HfO2 (Pca21), Ti on Hf's site, charge -2, spin 1, about C1 symmetry, nucleus: Hf with 7 O at 2.06 to 2.22 Å, 3.45 Å from the atom with the most spin
functional: PBEsol on HSE06 geometries
remark: the electron may be partly the host's own
net spin on the atom (in its Voronoi cell): 0.021 electrons